Calculated properties

HSE06 run on MgScNi [Cmcm], (001) surface, 3.8 Å film finished: vacuum work function = 3.51 eV